{"compound": "Pd5Se", "space_group": "C2/m", "method": "r2SCAN+D3(BJ)", "formation energy from the elements [eV per atom]": -0.12}
{"compound": "AgInSeTe", "space_group": "R3m", "method": "MACE-MPA-0 (machine-learned potential)", "formation energy from the elements [eV per atom]": -0.31}